Calculated properties

According to ωB97X-D3(BJ), the transition state of the gas-phase reaction Hf(CH3O)(MeCp)2(CH3) + cyclo[OSiH2OSiH2OSiH2] → Hf(OSiH2OSiH2OSiH2(cyclo[C(CH3)CHCHCHCH]))(CH3O)(MeCp)(CH3) (singlet path; second reactant: a molecular model of a siloxane ring of three Si; surface modeled: silica) has a length of the breaking Hf–C bond of 2.56 Å, a Mayer bond index of the breaking Hf···C bond of 0.68, a length of the breaking Si–O bond of 1.87 Å, a Mayer bond index of the breaking Si···O bond of 0.65, a forming Hf–O bond length of 2.16 Å and a MBO(Hf···O) for the bond being formed of 0.45.
At the r2SCAN meta-GGA level, an In atom (neighbours O at 2.13, 2.18, 2.22, 2.25 and 2.41 Å; H at 1.90 Å; nearest metal Zn at 3.20 Å; 1.9 Å from the defect) at interstitial H (charge -1; as H on metal; nearest metals In at 1.9 Å, In at 2.0 Å, Ga at 3.0 Å, Ga at 3.2 Å and In at 3.4 Å) in amorphous mixed oxide of indium, gallium and zinc in the atomic proportions 2:3:1 (remark: not checked against measurements; a learned potential made the glass; the structure isn't a minimum in HSE06; usually not the lowest form at this charge; without the cell's charged background, about 0.2 eV higher per unit of positive charge; with the core hole its sign may differ) shows an In 1s binding energy shift in the initial-state approximation, relative to the In mean in the pristine film of 0.25 eV and a change in the atom's initial-state In 1s binding energy on introducing the defect of -0.14 eV.
At the harmonic transition-state theory on optB88-vdW//rev-vdW-DF2 level, the reaction Ru(dmpd)2* → Ru(CH3C(CH)CHC(CH2)CH3)(dmpd)* + H* on Ru(10-15) precovered with 11.8 H per nm² (1.69 nm² cell, dmpd: 2,4-dimethylpentadienyl) (remark: the same calculation in rev-vdW-DF2 missed its lab check on clean surfaces' barriers; may be too fast, as any rise to the separated fragments isn't counted) shows a decadic logarithm of the reactive sticking coefficient at 300 °C in the absence of blocking by the layer of 0.0.
At the r2SCAN meta-GGA level, a Zn atom (bonded to 4 O; 2.40 Å from the defect) at interstitial H (charge +1; as a hydroxyl; nearest metals Zn at 2.3 Å, Zn at 2.4 Å, Zn at 2.6 Å, Zn at 2.7 Å and Zn at 2.8 Å) in amorphous indium-zinc oxide (1:5 In:Zn) (remark: not checked against measurements; a learned potential made the glass; includes a lasting rearrangement of the glass; without the cell's charged background, about 0.2 eV higher per unit of positive charge; with the core hole its sign may differ) shows a Zn 1s binding energy shift in the initial-state approximation, relative to the Zn mean in the pristine film of -0.07 eV and a change in the atom's initial-state Zn 1s binding energy on introducing the defect of -0.01 eV.
At the rev-vdW-DF2 level, the surface reaction SiH2I2* → SiHI2* + H* over IrSi(011), Si-terminated, axes b < a < c, with a preadsorbed Ir density of 19.1 per nm² (cell cross-section 1.57 nm^2) (remark: this method missed its lab check on clean surfaces' barriers; it may split as it lands; the saddle has no imaginary mode on a rigid slab; the surface itself rearranges) shows an activation energy from the adsorbed reactant of 0.24 eV.
According to DFT (PBEsol), diffusion of the interstitial N along the coherent interface of C54 TiSi2(001) with O-terminated α-quartz SiO2(0001) (surface cells 1:1, twist θ = 0.1°, ε(SiO2) = -2.9% and -3.4%, a < b < c) (remark: the same calculation in r2SCAN missed its lab check; an idealized interface) has a barrier height for diffusive migration along [110] of 1.98 eV, an Em in the plane, perpendicular to [110] of 1.78 eV, a minimum migration barrier over directions, relative to the bulk value of 0.97 eV and a migration barrier in the easiest direction minus the bulk's, plus the segregation energy of -1.15 eV.
According to HSE06 on r²SCAN+rVV10 geometries, SnSSe(Se-Sn-S)/SnS2 in AbC BcA stacking, SnSSe on top and its atoms listed from the bottom (sites labeled bottom to top, uppercase for anions and lowercase for cations, strained to the same lattice parameter) (remark: not checked against measurements) has a theoretical band-gap energy of 1.3 eV.
According to ωB97M-V//ωB97X-D3(BJ), the gas-phase dissociative ionization e⁻ + Hf(MeCp)(NMe2)2 → Hf(MeCp)(NMe2) + NMe2⁺ (rearranged) + 2 e⁻ (remark: not checked against measurements; a ground state's spin is unsure; spin-contaminated) has a thermodynamic threshold (T = 0 K) of 9.64 eV.
At the harmonic transition-state theory on optB88-vdW//rev-vdW-DF2 level, the reaction Ta(NH3)Cp(CO)2* → TaCp(CO)2* + NH3* on N-terminated ε-TaN(10-11) (remark: the same calculation in rev-vdW-DF2 missed its lab check on barriers; a pose with a barely broken bond is lower; further bonds break past the saddle) shows a log10 of the reverse rate constant in s⁻¹ at 300 °C, per site at unit coverages of 1.1.
According to r2SCAN meta-GGA, a Zn atom (with a share of the trapped electrons; neighbours O at 1.94, 1.95 and 2.03 Å; nearest metal In at 2.50 Å; 3.86 Å from the defect) at an O vacancy holding one H (charge -1; as H on metal; the missing O was bonded to 3 In and 1 Zn; nearest metals Zn at 1.7 Å, In at 1.9 Å, In at 2.7 Å, Zn at 3.1 Å and In at 3.2 Å) in amorphous In-Ga-Zn oxide (In:Ga:Zn = 5:1:6) (remark: not checked against measurements; a learned potential made the glass; metals trap two of the electrons, and in HSE06 such forms are almost never as stable as charge +1; without the cell's charged background, about 0.2 eV higher per unit of positive charge; with the core hole its sign may differ) has a Zn 1s binding energy shift in the initial-state approximation, relative to the Zn mean in the pristine film of 0.65 eV and a change in the atom's initial-state Zn 1s binding energy on introducing the defect of 0.24 eV.
According to HSE06 ΔSCF on r²SCAN geometries, an O atom (of a hydroxyl; neighbours Ga at 1.91 Å (which has 4 O), In at 2.34 Å (6 O); H at 0.972 Å; 0.97 Å from the defect) at an O vacancy holding two H (charge +2; as one H on metal and a hydroxyl; the missing O was bonded to 2 In and 1 Ga; nearest metals In at 2.0 Å, In at 2.1 Å, Ga at 2.8 Å, Ga at 3.0 Å and Ga at 3.4 Å) in amorphous In-Ga-Zn oxide (In:Ga:Zn = 3:2:1) (remark: a learned potential made the glass; without the cell's charged background, about 0.2 eV higher per unit of positive charge) has an O 1s chemical shift in binding energy, referenced to the average of all O sites in the defect-free film of 2.03 eV.
According to r²SCAN+rVV10, one Ne atom in glassy Sc2O3 (solute at rest in its lowest-energy site in one amorphous cell, centred 2.08 Å from the nearest atom of the solute-free host, minimum solute–host separation r(Ne–O) = 2.56 Å) (remark: a learned potential made the glass; bonds of the glass change) has a QTAIM charge of Ne of -0.06 e, a displacement of the most displaced atom of the amorphous host of 0.99 Å, a strain energy of the glass network of 0.14 eV and a residual deformation energy of the host after guest removal of 0.08 eV.
According to ωB97M-V/SMD//B3LYP-D4, the second intermediate in the aqueous cleavage of the Si-Si bond of SiH2-SiH2 in the ring SiH2(SiH2)5 (a cluster model of amorphous silicon) by HF2⁻ (3 further explicit waters, etchant at 1 mol/L, associative path; at this point: with the bond broken and a new group on the center) has a Si(central)–Si(leaving) Wiberg index of 0.06, a q_IAO(central Si) of 0.85 e, an IAO-derived partial atomic charge on the Si being displaced of -0.28 e and a Wiberg bond index of the newly formed Si–F bond of 0.55.
At the r2SCAN meta-GGA level, a regular Si–O bond near the SiO2/Si0.75Ge0.25(001) interface, with the Si0.75Ge0.25 strained to Si (0.8 Å into the amorphous SiO2 from interface 1, total charge 0, reaction: among the atoms of Si-O + HCl, a step that breaks Cl-H and forms Si-Cl and O-H) (remark: one path at one site in one model; a more direct path may be much lower; not checked against measurements) shows a forward reaction barrier of 1.32 eV and a reverse barrier of 0.08 eV.
At the harmonic transition-state theory on r²SCAN+rVV10//rev-vdW-DF2 level, Hf(NH3)F3* → Hf(NH3)F2* + F* on Hf/N-terminated HfN(100) (remark: the same calculation in rev-vdW-DF2 missed its lab check on barriers) shows a log₁₀ of the forward rate constant kf (s⁻¹) at 200 °C of 4.2, a log₁₀ of the forward rate constant kf (s⁻¹) at 300 °C of 5.6, a log₁₀ of the forward rate constant kf (s⁻¹) at 400 °C of 6.5 and a log10 of the reverse rate constant in s⁻¹ at 300 °C, per site at unit coverages of 4.7.
At the r2SCAN meta-GGA level, an H atom (neighbours Ga at 1.69 Å (which has 4 O), Zn at 1.72 Å (2 O); nearest O at 2.44 and 2.51 Å) at an O vacancy with one H 2.4 Å away (charge -1; as H on metal; the missing O was bonded to 1 In, 1 Ga and 2 Zn; the metals nearest to the vacant site are Zn at 1.5 Å, Zn at 1.6 Å, In at 2.0 Å, Ga at 3.0 Å and Ga at 3.6 Å) in amorphous mixed oxide of indium, gallium and zinc in the atomic proportions 1:1:2 (remark: such values missed their lab check, which had only other elements; a learned potential made the glass; it may ionize in a larger cell; metals trap two of the electrons, and in HSE06 such forms are almost never as stable as charge +1; includes a lasting rearrangement of the glass) shows an electric quadrupole coupling constant C_Q of the ²H nucleus of 0.070 MHz and a ηQ of 0.21.
At the harmonic transition-state theory on r²SCAN+rVV10//rev-vdW-DF2 level, the surface reaction Ir(CH2CHCH2)3(ads) → Ir(CH2CHCH2)2(ads) + CH2CHCH2(ads) on NH-covered Ir(111) (3.7 NH per nm²) (cell cross-section 1.61 nm^2) (remark: the same calculation in rev-vdW-DF2 missed its lab check on clean surfaces' barriers; the layer rearranges into a lower form than its reference; counts from the reactant's rearranged layer; the top may be too high, as its layer is in a higher form than the reactant's; the search may have missed a lower arrangement of the layer; DFT didn't follow the whole path; the saddle is mainly another motion than the bond's breaking; may be too fast, as any rise to the separated fragments isn't counted) shows a log₁₀ of the forward rate constant kf (s⁻¹) at 200 °C of 4.2, a log₁₀ of the forward rate constant kf (s⁻¹) at 300 °C of 5.8 and a log₁₀ of the forward rate constant kf (s⁻¹) at 400 °C of 7.0.
At the DD-r²SCAN level, the (Zn_Ga–Vac_Ga) defect complex in IGZO in P2/m (ordered cations, spin moment of 4 μB in the +2 charge state and 3 μB in the +1 charge state) (remark: the same atoms are lower as another defect) shows a transition level ε(2+/+) measured from the VBM of 0.78 eV and a transition level ε(2+/+) measured down from the CBM of 3.30 eV.
According to HSE06 on r²SCAN geometries, an O atom (bonded to 3 In; to 4 In without the defect; 1.62 Å from the defect) at interstitial H (charge +1; as a hydroxyl; nearest metals Zn at 2.4 Å, In at 2.6 Å, In at 2.7 Å, In at 2.8 Å and Zn at 2.8 Å) in amorphous indium-zinc oxide (5:1 In:Zn) (remark: such values missed their lab check; a learned potential made the glass) has a C_Q(¹⁷O) of 4.12 MHz.
At the HSE06 on r²SCAN geometries level, interstitially incorporated Co in amorphous HfAl2O5 (midgap Fermi level) (remark: not checked against measurements; a learned potential made the glass) shows a stable charge state q of 2 e.
At the DFT (PBEsol) level, ZB ZnO containing 4.17% sodium and 4.17% boron (cation basis) (relaxed lattice parameters and positions (zero stress), one Zn44Na2B2O48 SQS, no configurational averaging) (remark: not checked against measurements) shows an energy relative to the wurtzite phase of 20.0 meV per formula unit.
According to RPBE//r²SCAN+rVV10, the etch step H(g) → H (on its neighbour Si), with the surface's Ge-Si parted (the first reaction of H• near the Ge-Si dimer bond of (*Si)2(*SiH)GeH) on Si0.5Ge0.5(100)-2×1 capped with one H per dimer atom (near the site: one Si atom starts bonded to H at 1.49, Ge at 2.38, Ge at 2.39, Ge at 2.44 Å, 1.22 nm² cell) (remark: not checked against measurements; one random arrangement of the alloy) has a product energy with respect to the separated reactants of -1.15 eV.
According to r²SCAN molecular dynamics, the recoil ejection of MoF from the surface of F-substituted monolayer MoS2 (2.9 F per nm² on S sites) (E_kick = 14.24 eV away from the surface along its normal, on MoF as a whole incl. bridging ligands, single run, 5 Mo-S and 1 F-Mo anchoring bonds, Mo 1.53 Å below the topmost atom, 1.40 nm² cell, 0 K) has a z(10.66 fs) − z(0) for MoF of 0.50 Å, a z(24.28 fs) − z(0) for MoF of 1.02 Å, a z(40.89 fs) − z(0) for MoF of 1.52 Å, a z(59.12 fs) − z(0) for MoF of 2.04 Å, a z(78.47 fs) − z(0) for MoF of 2.58 Å and a z(94.81 fs) − z(0) for MoF of 3.01 Å.
According to HISS, the (B_C–H_i) defect complex in cubic diamond (carbon) (N↑ − N↓ equivalent to 1 μB at q = -1 and 0 μB at q = -2) (remark: the pair isn't bound at some charges; such values missed their lab check) has a PL band width W(0 K) for hole capture by the -2 state of 0.30 eV.